Simulation summary

r²SCAN run on gallium sesquioxide (Ga2O3) (space group #167), corundum structure, uniaxial tension along [10-10], all other stress components relaxed finished: strain energy at 1% tensile strain = 0.8 meV per atom, strain energy at 2.5% tensile strain = 5.2 meV per atom, strain energy at 5% tensile strain = 19.6 meV per atom, strain energy at 7.5% tensile strain = 40.5 meV per atom, strain energy at 8.8% tensile strain = 52.3 meV per atom, strain energy at 10% tensile strain = 64.5 meV per atom
HISS run on indium gallium zinc oxide (InGaZnO4) (space group #10), vacancy-tin pair (Vac_Ga–Sn_Ga), ordered cation arrangement, net magnetization 2 μB (q = 0), 1 μB (q = -1) (remark: one charge is never the lowest (negative U); the spin is unsure; such values missed their lab check) finished: structural relaxation energy of the q = 0 state from the atomic positions of the q = -1 state = 1.18 eV, Huang–Rhys S of the final charge state 0 after a vertical transition at the geometry of charge state -1 = 41, energy of the effective phonon mode at charge 0, 1D configuration coordinate for the 0/-1 transition = 25 meV, structural relaxation energy of the q = -1 state from the atomic positions of the q = 0 state = 1.44 eV, Huang–Rhys S of the final charge state -1 after a vertical transition at the geometry of charge state 0 = 44, energy of the effective phonon mode at charge -1, 1D configuration coordinate for the 0/-1 transition = 30 meV
DD-r2SCAN run on aluminium nitride (AlN), titanium-sulfur pair (Ti_Al–S_N), lowest-energy configuration for each charge state (remark: the pair may not be bound; not checked against measurements) finished: trap level E_t − E_v (+1/+2) = 2.96 eV, linear pressure coefficient of ε(+2/+1) − E_VBM = 9 meV/GPa, linear pressure coefficient of E_CBM − ε(+2/+1) = 35 meV/GPa
DD-PBE0 on HSE06 geometries run on α-Al2O3 (space group R-3c), Be on Al's site, charge +2, spin 3/2, about C3 symmetry, nucleus: Be with 3 O at 1.58 Å, part of the defect, 2.84 Å from the atom with the most spin finished: isotropic hyperfine coupling constant for ⁹Be = 0.25 MHz, ⁹Be anisotropic hyperfine parameter b (A∥ = a + 2b) = -0.20 MHz, ⁹Be nuclear quadrupolar coupling constant C_Q = 2.19 MHz, Voronoi atomic spin population ρ = -0.005 electrons
B3LYP-D4/C-PCM run on 2nd intermediate in Ge-O cleavage with HF2⁻(aq) as the etching species and the GeH(SiH3)2-OH cluster standing in for SiGe, 3 further explicit waters, etchant at 1 mol/L, associative path; at this point: adduct finished: d(Ge–O) for the bond to the leaving group = 2.457 Å, new-bond length d(Ge–F) = 1.886 Å, entering group–reaction centre–leaving group bond angle = 176 degrees
binary-encounter-Bethe (BEB) theory on Hartree-Fock orbitals with an ωB97M-V threshold run on gaseous ZrCl3(NiPr2), name: trichloro(diisopropylamido)zirconium (remark: not checked against measurements) finished: maximum total ionisation cross section by electron impact = 29.5 Å², electron energy at the peak of the ionisation cross section = 76 eV
r²SCAN run on amorphous multicomponent oxide with In, Ga and Zn cations in a mole ratio of 1:2:1, O atom (bonded to 2 In and 2 Zn at 2.00 to 2.33 Å), sample 6, generated by quenching, no defect introduced (remark: such values missed their lab check; a learned potential made the glass) finished: C_Q(¹⁷O) = 1.65 MHz, asymmetry parameter η of the electric field gradient tensor = 0.82
PBEsol run on tetragonal (P42/nmc) HfO2 with Gd on 6.25% of the cation sites and compensating vacancies on 1.56% of the O sites, clamped to the polar phase's (111) plane at +1% biaxial strain, in its own lowest orientation, one quasi-random Hf30Gd2O63 cell (remark: the same calculation in r2SCAN+rVV10 missed its lab check; the tetragonal cell is distorted, and is tetragonal only on average) finished: energy relative to the polar orthorhombic Pca2_1 film = 23.8 meV per formula unit
PBEsol run on nickel (Ni) (space group #225), freestanding 1.4-nm-thick (111)-oriented thin film, 7-layer slab at 300 K, current in the [10-1] direction (remark: not checked against measurements) finished: Sharvin conductance per unit width with E_F shifted by -0.2 eV = 28.8 G₀/nm, Sharvin conductance per unit width with E_F shifted by -0.1 eV = 29.0 G₀/nm, Sharvin conductance per unit width with E_F shifted by +0.1 eV = 30.4 G₀/nm, Sharvin conductance per unit width with E_F shifted by +0.2 eV = 28.2 G₀/nm
RPBE//rev-vdW-DF2 run on Pt(CH3)(CO)(a) → Pt(CO)(a) + CH3(a) on the platinum (111) surface (remark: this method puts whole depositions too far uphill) finished: reaction energy at infinite separation of the adsorbed species = -0.15 eV
HSE06 run on hydrogen interstitial defect in amorphous In-Ga-Mg oxide of metal composition In:Ga:Mg = 1:1:1, E_F = E_CBM, μ = ½E(H2) (remark: a learned potential made the glass; not checked against measurements) finished: formation energy standard deviation among defect sites, charge +1 = 0.27 eV, standard deviation of the formation energy over sites in charge state -1 (only hydride configurations counted for charge -1) = 0.26 eV
PBE0-D3(BJ)/SMD//B3LYP-D4 run on water attack on cluster-modeled AlP (Al(OH)2(H2O)-PH2) with Al-P bond rupture in aqueous solution, neat H₂O, hydrolytic route, 3 added explicit H₂O (remark: this method missed its lab check; includes the metal's uptake of water; the metal may hold too few waters) finished: free energy of the pre-reaction complex with respect to the isolated reactants at 25 °C = -23.7 kJ/mol, ΔG_TS (relative to separated reactants, Al-P breaking, H transfer, T = 25 °C) = 29.3 kJ/mol, ΔG_PC relative to isolated reactants (T = 25 °C) = -83.1 kJ/mol
r2SCAN-D4/SMD//B3LYP-D4 run on H3O⁺-mediated Hf–O bond hydrolysis in Hf(OH)3–OHf(OH)3 (HfO2 cluster model) in aqueous solution, explicit solvation by 6 extra waters, 1 molar etchant, hydrolytic mechanism (remark: this method missed its lab check; the change with temperature is unreliable; the metal has fewer neighbors than in many solids, so may react far more easily than its film; the metal may hold too few waters; ωB97M-V's barriers on metals are below measured ones; forms with a further bridge, which can be much lower, were left out) finished: log10(k_Eyring/s⁻¹) per bond at 80 °C with 1 mol/L etchant = 4.2, log10(k_Eyring/s⁻¹) per bond at 160 °C with 1 mol/L etchant = 5.8
r2SCAN+rVV10 run on bare α-quartz SiO2(0001), closed by siloxane bridges, reaction Ta(NMe2)5 → Ta(NMe2)4* + NMe2* (dissociative adsorption), 1.44 nm² cell (remark: not checked against measurements) finished: energy change on reactant adsorption (adsorbed minus separated) = -0.68 eV
RPBE on rescaled rev-vdW-DF2 geometries run on N ingress at the Si-terminated (111) face of NiSi2, adsorbed nitrogen at 5.9 atoms per nm² (3 per cell), only the most loosely bound atom leaving the adlayer, from its most favorable surface site to its most favorable site at most 2.58 Å below the surface (remark: not checked against measurements; the layer reconstructs the surface, and other reconstructions may be lower; a whole plane shifted sideways, so it may depend on the slab's size; the saddle leads to a state with a displaced host atom) finished: overall energy barrier without zero-point correction = 1.41 eV
r2SCAN+rVV10//rev-vdW-DF2 run on HCOOH* → HCOO* + H* on Ru(10-15) with 1.2 2,4-dimethylpentadienyl ligands per nm² preadsorbed, 1.69 nm² cell, dmpd: 2,4-dimethylpentadienyl (remark: the same calculation in rev-vdW-DF2 missed its lab check on clean surfaces' barriers) finished: E_a from the adsorbed reactant = 0.42 eV, E_a of the reverse step, with the products adsorbed apart as the reference = 1.73 eV